{"compound": "H2* on Al-terminated RuAl(100)", "method": "rev-vdW-DF2", "H–H bond distance in the adsorbate [angstrom]": 0.75}